Computed values

crystal	space group	method	electronic density of states near the Fermi level (within about 0.2 eV) [states/eV per atom]	spin polarisation near the Fermi level [%]	maximum atom-resolved spin moment [μ_B]
CoInRu$_4$	Pm	DFT-PBEsol	1.204	-5.97	0.444